According to DFT-r2SCAN, orthorhombic Fe6CoIr5 (Immm) has a calculated band gap in the presence of spin-orbit coupling of 0.00 eV. According to DFT-r2SCAN, Rb3LiPtO4 (C2/c) has a me* at 3° from a of 44 m0 and a me*[010] of 49 m0. According to r2SCAN+rVV10, orthorhombic Rb2CrAs2 (Ibam) has a Rb-site Vzz of -2.98 ×10²¹ V/m², a η of the EFG at Rb of 0.26, a modulus of the rubidium nuclear quadrupole coupling e²Qq/h of 9.63 MHz, a highest nuclear quadrupole resonance frequency of rubidium of 4.87 MHz, a Cr-site Vzz of -3.46 ×10²¹ V/m² and a η of the EFG at Cr of 0.06. At the DFT-r2SCAN level, orthorhombic indium gallium zinc oxide (Cmcm) shows an electron effective mass of 0.23 m0. As measured, ZnInGaO4 (amorphous) has an electron mass of 0.34 m_e. At the DFT-r2SCAN level, orthorhombic CaYCu4 (Imm2) shows a density of states at the Fermi level of 0.52 per eV per atom. At the DFT-r2SCAN level, RbLiSeO3·2H2O (P1) shows an atomic volume of 13 A^3/atom. According to DFT-r2SCAN, cubic YbBe13 (Fm-3c) has a ΔEf of -0.2 eV per atom. At the r2SCAN+rVV10 shifted to the HSE06 gap level, monoclinic Ba2Ag2Se3 (C2/m) shows a long-wavelength index of refraction of 2.52, an electronic contribution to the dielectric constant of 6.36, an optical constant n at 589 nm of 2.81, a long-wavelength birefringence of 0.101, a birefringence at 589 nm of 0.150 and an optical absorption edge at 1 μm⁻¹ (direct transitions only) of 2.19 eV. According to r2SCAN shifted to the HSE06 gap, Cu2CdSiSe2S2 (Fmm2) has a n (E ∥ a, λ = 589 nm) of 2.81, a refractive index along the b axis at 589 nm of 2.91 and a refractive index n in the crystallographic c direction at λ = 589 nm of 2.96. At the r2SCAN+rVV10 level, tetragonal Rb5PdPoO2 (P4/mmm) shows a Pd-projected spin moment magnitude from a calculation with spin-orbit coupling of 0.44 Bohr magnetons and an O-projected spin moment magnitude from a calculation with spin-orbit coupling of 0.23 Bohr magnetons. According to r2SCAN shifted to the HSE06 gap, monoclinic Ba2Ag2CuZnF14 (C2/c) has a long-wavelength index of refraction of 3.36, an electronic contribution to the dielectric constant of 11.3, an optical constant n at 589 nm of 2.00, a long-wavelength birefringence of 1.993, a birefringence at 589 nm of 0.266 and an optical absorption edge at 1 μm⁻¹ (direct transitions only) of 0.50 eV. According to DFT-r2SCAN, NiPt5Ag2 (I4/mmm) has an unscreened intraband plasma energy of 4.82 eV, a smallest principal Drude plasma energy ħω_p of 3.54 eV, a −Re(ε)/Im(ε) at a wavelength of 633 nm of 0.69, an αs (opaque sample) of 28 %, a visible light transmission (VLT) through a 10 nm film of 19 % and a width of the hyperbolic region of 0.00 eV. According to DFT-r2SCAN, cubic Pt4AgBi (F-43m) has a number of electrons in occupied 6p states per Bi atom of 2.7 and a bismuth 6p band centre (filled states only, Fermi level at zero) of -4.70 eV. According to DFT-r2SCAN, orthorhombic YSc2Ga4 (Immm) has a width of the hyperbolic region of 0.00 eV and an average imaginary part of the interband relative permittivity (800–2500 nm) of 26. At the DFT-r2SCAN level, tetragonal SrY2Ag (P4mm) shows a density of states at the Fermi level of 0.49 per eV per atom. According to DFT-r2SCAN, monoclinic Zr2ON2 (C2) has a m*_DOS (electrons) of 4.0 m0, a Nc at 300 K of 2e+20 cm⁻³, an E_CB2 − E_CB1 of 0.05 eV, a hole effective mass of 2.8 m0, a mdh* of 7.0 m0 and an effective density of states in the valence band at 300 K of 4.6e+20 cm⁻³. According to DFT-r2SCAN, monoclinic VPdAu2 (P21/m) has a modulus of the palladium nuclear quadrupole coupling e²Qq/h of 53.9 MHz and a highest nuclear quadrupole resonance frequency of palladium of 15.1 MHz. According to DFT-r2SCAN, cubic TiCrMn2 (Fm-3m) has an average Bader volume of Ti of 10.8 Å3, an average Bader volume of Cr of 13.8 Å3 and an average Bader volume of Mn of 15.6 Å3. According to DFT-r2SCAN, orthorhombic TaPt2Cu (Pmmn) has an optical reflectivity R at 450 nm of 54 %, an optical reflectivity R at 550 nm of 52 %, an optical reflectivity R at 633 nm of 54 % and an optical reflectivity R at 650 nm of 54 %. According to r2SCAN+U, cubic SmMn7O12 (Im-3) has a shortest Mn–O bond length of 1.94 Å and a shortest Sm–O bond length of 2.62 Å. According to DFT-r2SCAN, HoZn2 (Imma) has an elastic stiffness C11 of 162 GPa, an elastic stiffness C12 of 36.1 GPa, an elastic stiffness C13 of 49.9 GPa, an elastic stiffness C22 of 130 GPa, an elastic stiffness C23 of 51.8 GPa and an elastic stiffness C33 of 120 GPa. According to DFT-r2SCAN, the 121Sb Mössbauer spectrum of Sr2Pd4AgSb3 (P-4m2) has a ⟨δ⟩ relative to InSb of 1.29 mm/s. According to r2SCAN shifted to the HSE06 gap, SrCu3O4 (Pm-3n) has a direct-transition absorption coefficient α(589 nm) of 0.00 per μm and an ideal solar cell efficiency for a 0.5 μm thick absorber with direct absorption only of 7.9 %. According to DFT-r2SCAN, tetragonal Au4Ga3 (I4/mmm) has an ε2^inter(0.5 eV) of 83, an ε2^inter(0.75 eV) of 67, an ε2^inter(1 eV) of 74, an ε2^inter(1.25 eV) of 46, an ε2^inter(1.5 eV) of 36 and an ε2^inter(2 eV) of 23.